Simulation summary

1. Ba2Lu2O5 (Ima2): r2SCAN shifted to the HSE06 gap static refractive index n(0) 1.90, optical permittivity ε_opt 3.63, real refractive index (589 nm) 1.94, long-wavelength refractive-index anisotropy 0.015, double refraction for 589 nm light 0.016, Abbe's number 39
2. rubidium lead indium oxide Rb3PbIn3O8 (R-3m): r2SCAN meta-GGA splitting of the top two valence bands 0.00 eV
3. intermetallic Hf2Pt2InBi (I-42d): r2SCAN meta-GGA electron occupation of the 5p subshell per indium atom 2.5, VBM-referenced center of mass of the occupied In 5p partial DOS -2.55 eV, electron occupation of the 6s subshell per bismuth atom 1.6, VBM-referenced center of mass of the occupied Bi 6s partial DOS -11.78 eV, electron occupation of the 6p subshell per bismuth atom 3.5, VBM-referenced center of mass of the occupied Bi 6p partial DOS -3.65 eV
4. α-BaSn(PO4)2: r2SCAN meta-GGA mean Ba Bader volume 25.3 Å³, mean Sn Bader volume 9.4 Å³, mean P Bader volume 2.8 Å³, mean O Bader volume 15.9 Å³
5. intermetallic Nb5W2 (I4/mmm): r2SCAN meta-GGA ρλ along the worst axis 8.87 ×10⁻¹⁶ Ω m²
6. K3U3GeS8 (R-3m): r2SCAN+rVV10 Drude plasma frequency 1.31 eV, Fermi-surface rms average of vF 2.65 ×10⁵ m/s, product of resistivity and mean free path 78.8 ×10⁻¹⁶ Ω m², smallest intraband plasma frequency 0.08 eV, largest intraband plasma frequency 1.60 eV, ρλ along the most favorable axis 52.6 ×10⁻¹⁶ Ω m²
7. C19H15BrO3 (P-1): r2SCAN+rVV10 main component Vzz of the EFG tensor at Br 75.0 ×10²¹ V/m², Br quadrupolar asymmetry parameter ηQ 0.10, Br quadrupolar coupling magnitude 560 MHz, highest NQR transition frequency for Br 280 MHz
8. TiAg3 (P4/nmm): r2SCAN meta-GGA Drude plasma frequency 5.25 eV, Fermi-surface rms average of vF 7.59 ×10⁵ m/s, product of resistivity and mean free path 14.7 ×10⁻¹⁶ Ω m², smallest intraband plasma frequency 4.59 eV, largest intraband plasma frequency 5.55 eV, ρλ along the most favorable axis 13.8 ×10⁻¹⁶ Ω m²
9. intermetallic BaCuInSn2 (Imm2): r2SCAN meta-GGA electronic DOS at the Fermi energy 0.28 per eV per atom
10. yttrium scandium arsenide Y2ScAs2 (P4/mbm): r2SCAN meta-GGA atomic volume 22.8 Å³/atom
11. yttrium copper selenide YCuSe2 (P-421m): r2SCAN meta-GGA in-plane (ab) electron effective mass 0.48 m_0, electron m* (∥ c) 0.27 m_0
12. scandium gallium fluoride ScGaF6 (Fm-3m): r2SCAN meta-GGA average Sc Bader charge 2.30 e, average Ga Bader charge 2.26 e, average F Bader charge -0.76 e